Simulation summary

Si–Si bond rupture in aqueous medium with F⁻ as the etching species (silicon represented by the cluster Si(SiH<sub>3</sub>)<sub>2</sub>(OH)–SiH<sub>3</sub>), 1 further explicit water, etchant at 1 mol/L, associative path
functional: ωB97M-V/C-PCM//B3LYP-D4
remark: this method missed its lab check; B3LYP-D4 and ωB97M-V disagree, so the saddle may be misplaced; with so few waters the separated reactants lie too high, so the etchant seems too reactive
activation free energy at 25 °C (largest rise from the reactants or any earlier minimum): 25.1 kJ/mol
log10 of the pseudo-first-order Eyring rate constant per bond in s⁻¹ at 25 °C and 1 mol/L etchant: 8.4

cation–anion codoped Pca2₁ HfO<sub>2</sub> (Gd on 6.25% of cation sites, F on 3.12% of anion sites), fully relaxed (zero stress), one Hf<sub>30</sub>Gd<sub>2</sub>O<sub>62</sub>F<sub>2</sub> SQS realization, single ferroelectric domain, Voigt axes 1 ∥ long lattice vector and 3 ∥ P counted from fluorite
functional: DFT (LDA)
remark: not checked against measurements
stiffness matrix element C11: 406 GPa
stiffness matrix element C22: 406 GPa
stiffness matrix element C33: 394 GPa
stiffness matrix element C23: 141 GPa
stiffness matrix element C13: 133 GPa
stiffness matrix element C12: 168 GPa

monoclinic ZrO<sub>2</sub>, Rh-for-Zr substitution (RhZr), total magnetic moment 1 μB for q = -4 and 0 μB for q = -5, metastable configuration at q = -4
functional: DD-r²SCAN
remark: one charge is never the lowest (negative U); it has rearranged away from the named sites; a lower electronic state was found; the host also self-traps holes; such values missed their lab check
vertical emission energy for radiative hole capture at charge state -5: 3.89 eV

amorphous Si3N4 with 4.3 NH2 and 4.3 NH per nm², carrying the product of Ru(chd)(CO)3 → Ru(chd)(CO)2* + CO, reaction Ru(chd)(CO)2* + H2 → Ru(chd)(CO)(H2)* + CO (with the co-reactant's H-H bond parted), 1.16 nm² cell
functional: r²SCAN+rVV10
remark: not checked against measurements; a lower path may exist; its edge-sharing tetrahedra may be unusually reactive; one patch of a glass that a learned potential made; the slab has a lower form
activation energy E<sub>a</sub> referenced to the adsorbed state: 1.80 eV
TS energy relative to separated reactants: 1.61 eV

CoAl (space group Pm-3m), unsupported 0.41-nm-thick nanosheet with (111) faces, made, 5-layer slab, Al-terminated on both sides
functional: RPBE on rescaled PBEsol geometries
remark: this method missed its lab check on elements' work functions
electron work function: 4.48 eV

(100)-oriented Si<sub>0.5</sub>Ge<sub>0.5</sub> in the 2×1 dimer reconstruction with one chemisorbed H at every dimer atom, C atom (bonded to 2 N, and to Si of the surface) of intact adsorbed 1,3-dimethylimidazol-2-ylidene, θ = 0.82 nm⁻²
functional: HSE06 ΔSCF on r²SCAN+rVV10 geometries
remark: not checked against measurements; one random arrangement of the alloy; at best metastable, as a reacted form is lower; a bond of the surface opens; less sure, as electrons probably drifted into a level that the hole pulls down
core-level C 1s binding-energy shift (relative to C bonded to 2 N in gaseous IMe): 1.73 eV

a-InGaZnO<sub>4</sub> (low density, 4.75 g/cc), O atom (bonded to 1 In and 2 Zn; 2.32 Å from the defect) at interstitial H (charge +1; as a hydroxyl; nearest metals Zn at 2.4 Å, Ga at 2.5 Å, Zn at 2.7 Å, Zn at 3.3 Å and Zn at 3.3 Å)
functional: DFT-r2SCAN
remark: not checked against measurements; a learned potential made the glass; includes a lasting rearrangement of the glass; without the cell's charged background, about 0.2 eV higher per unit of positive charge; with the core hole its sign may differ
initial-state oxygen 1s core-electron binding energy minus its mean value in the film without defects: -0.32 eV
defect-induced initial-state shift in the O 1s binding energy of the same atom: 0.62 eV

surface decomposition of N(CH<sub>3</sub>)<sub>3</sub>* to CH<sub>3</sub>N(CH<sub>2</sub>)CH<sub>3</sub>* + H* on the Al termination of Al<sub>3</sub>Ta(110)
functional: harmonic transition-state theory on r²SCAN+rVV10//rev-vdW-DF2
remark: the same calculation in rev-vdW-DF2 missed its lab check on barriers
log10 of the forward rate coefficient in s⁻¹ at 200 °C: -2.3
log10 of the forward rate coefficient in s⁻¹ at 300 °C: 0.3
log10 of the forward rate coefficient in s⁻¹ at 400 °C: 2.2
log10 of the probability of reaction per surface impingement from the gas at 300 °C: -6.8

Si<sub>2</sub>N<sub>2</sub>O (space group Cmc2<sub>1</sub>), C–vacancy complex (CN–VN), charge +3, spin 1/2, about C1 symmetry, nucleus: Si with 1 O at 1.61 Å, 2 N at 1.71 to 1.72 Å and 1 C at 1.81 Å, 1.81 Å from the atom with the most spin
functional: r²SCAN on HSE06 geometries
Voronoi spin population of the atom: 0.004 electrons

amorphous SiO2 with 4.1 OH per nm², reaction O-H* + MoF6 → O-MoF5* + HF at a full inhibitor layer of ethanol (bound by EtOH + OH* → C2H5O* + H2O; 3.4 per nm²), 1.45 nm² cell
functional: r²SCAN+rVV10
remark: one patch of a glass that a learned potential made; the slab has a lower form
reacting H-F distance at the transition state: 1.09 Å
reacting Mo-O distance at the transition state: 2.05 Å
reacting O-H distance at the transition state: 1.26 Å
reacting Mo-F distance at the transition state: 2.17 Å

HfCp2Me2 adsorbed on Si(100)-(2×1), with one Cl on each dimer atom, coverage 0.85 per nm², reacted: split into HfC11H13Cl (with Cl from the surface, unbound) and CH3 (on Si), 1 Hf-C bond opened
functional: ωB97M-V//r²SCAN+rVV10
remark: not checked against measurements; other products may be lower
adsorption energy of the reacted state relative to the gas-phase molecule (negative if exothermic): -2.05 eV

amorphous InZnO_x (In/Zn = 2/1), O atom (neighbours Zn at 2.10 Å (which has 4 O), In at 2.13 Å (5 O), In at 2.15 Å (6 O), In at 2.21 Å (6 O)), melt-quench model no. 2, without defects
functional: r²SCAN ΔSCF
remark: not checked against measurements; a learned potential made the glass
oxygen 1s core-level binding energy minus its mean value in the film without defects: 0.23 eV

surface decomposition of SiClI<sub>3</sub>* to SiI<sub>3</sub>* + Cl* on the Si termination of Mo<sub>3</sub>Si(110)
functional: harmonic transition-state theory on r²SCAN+rVV10//rev-vdW-DF2
remark: the same calculation in rev-vdW-DF2 missed its lab check on barriers; only an estimate, as no saddle converged; further bonds break past the saddle
log10 of the forward rate coefficient in s⁻¹ at 200 °C: 4.3
log10 of the forward rate coefficient in s⁻¹ at 300 °C: 5.9
log10 of the forward rate coefficient in s⁻¹ at 400 °C: 7.0
base-10 logarithm of the per-site reverse rate constant in s⁻¹ at 300 °C and unit coverages: 3.8
log10 of the probability of reaction per surface impingement from the gas at 300 °C: 0.0

orthorhombic perovskite PbZrO<sub>3</sub> (space group Pbam), Ba-for-Pb substitution (BaPb), Wyckoff position 4h, coordinated by 8 O at 2.73 Å on average
functional: r²SCAN with HSE06 band edges
single stable charge state of the dopant: 0.00 e

loss of one H from AlH<sub>2</sub>(CH<sub>3</sub>CH(CH<sub>3</sub>)O)* to form AlH(CH<sub>3</sub>CH(CH<sub>3</sub>)O)* and H* on Al-terminated Al<sub>3</sub>Ti(110)
functional: rev-vdW-DF2
remark: this method puts whole depositions too far uphill
Δ<sub>r</sub>E for separately adsorbed species: 0.03 eV

the gas-phase reaction PhMe → cyclo[C(CH2)CHCHCHCHCH] + H
functional: rev-vdW-DF2//PBE0-D3(BJ)
reaction enthalpy at 298 K: 367.2 kJ/mol

gaseous CH2NMe2, name: dimethylaminomethyl radical
functional: CCSD(T)//ωB97X-D3(BJ)
remark: not checked against measurements; the ion is at best metastable
anion vertical electron detachment energy (VEDE): 0.26 eV

a-Ga<sub>2</sub>O<sub>3</sub>, O atom (neighbours Ga at 1.85 Å (which has 4 O), Ga at 1.96 Å (4 O), Ga at 2.07 Å (5 O); 2.6 Å from the defect) at an O vacancy (charge +1; the missing O was bonded to 3 Ga; nearest metals Ga at 1.7 Å, Ga at 2.3 Å, Ga at 3.1 Å, Ga at 3.3 Å and Ga at 3.6 Å)
functional: HSE06 on r²SCAN geometries
remark: a learned potential made the glass; this form is never the stable one in HSE06
local s spin magnetization inside the PAW sphere: 0.006 electrons
p contribution to the atom's net spin in its projector augmented-wave (PAW) sphere: 0.040 electrons

complexation reaction [YF<sub>5</sub>(H<sub>2</sub>O)]²⁻ + F⁻ = [YF<sub>6</sub>]³⁻ + H<sub>2</sub>O in water
functional: PBE0-D3(BJ)/SMD//B3LYP-D4 with 12 explicit outer waters
remark: the same calculation in ωB97M-V/SMD missed its lab check; the method's mean absolute error on like measurements is 2.2 log units
binding constant expressed as log10 K at 25 °C: 0.6

substitutional Co on Cu sites at the θ-CuAl<sub>2</sub> (112)[1-10] symmetric tilt boundary, boundary loaded with 1.21 solute atoms per nm²
functional: LAK + Landauer transport
remark: the same calculation in r2SCAN missed its lab check on pure metals' clean boundaries; may include another fault beside the boundary; a lower structure may exist; may not be converged
segregation-induced change in GB specific resistance: 0.073 fΩ m²
RA: 0.685 fΩ m²
average reflection probability R: 40.0 %
Landauer–Büttiker conductance per unit area: 0.5842 ×10¹⁵ S/m²

wurtzite AlN with 33.3% Sc on the cation sublattice, single-domain (0001) epitaxial film, +2% biaxial strain, alloy modeled by one Al<sub>32</sub>Sc<sub>16</sub>N<sub>48</sub> SQS
functional: DFT-PBEsol
remark: not checked against measurements
d33,f (clamped film, out-of-plane): 26.54 pm/V

Ge substituting for one Ir atom in the first layer of the Ir(111) surface
functional: rev-vdW-DF2
vertical position of Ge above the clean surface's outermost atoms: 0.15 Å
Ge offset from the lattice site: 0.15 Å
r(Ge–nearest Ir): 2.77 Å
atoms-in-molecules (AIM) charge of germanium: 0.44 e
max. host atom displacement: 0.04 Å

oxygen interstitial (O_i) in amorphous In-Ga oxide with In:Ga = 3:1, defect charge state -1, O forming 2.14, 2.15 and 2.41 Å bonds with In
functional: DFT-r2SCAN
remark: a learned potential made the glass
Bader charge of that O: -0.89 e

reaction ScCp2Cl(g) + 4 AlH3(N(CH3)3)(g) → Al3Sc(s) + AlCl(g) + 2 CpH(g) + 4 N(CH3)3(g) + 5 H2(g)
functional: ωB97M-V with measured sublimation enthalpies and rev-vdW-DF2's formation energy of the solid
remark: this method missed its lab check
enthalpy change of the reaction at 298 K: 3.46 eV